substitutional nitrogen (N_O) with additional hydrogen near the a-HfO2/a-InGaZn4O7 heterointerface, at a depth of 6.7 Å in amorphous InGaZn4O7 from interface 1 | HISS (remark: one site in one model; the passivant doesn't stay bonded at the defect; includes a wider rearrangement of the stack; its depth differs with its charge; the same calculation in HSE06 missed its lab check) | trap energy ET − EV for the +4/+3 transition, with respect to the a-InGaZn4O7 valence band 1.69 eV | trap energy ET − EV for the +3/0 transition, with respect to the a-InGaZn4O7 valence band 1.96 eV
Sn on Zn's site with added H near the interface of amorphous Al2O3 on amorphous InGaZn4O7, 0.3 Å into the amorphous InGaZn4O7 from interface 1 | HSE06 (remark: one site in one model; a metastable level; this method missed its lab check) | trap energy ET − EV for the +2/+1 transition, with respect to the a-InGaZn4O7 valence band 1.40 eV